DFT results

- NpCuNO [P4/nmm, #129]: HSE06 largest on-site spin moment 3.117 μB
- MnSnCl6 [P312, #149]: HSE06 (remark: not the ground state) largest on-site spin moment 4.543 μB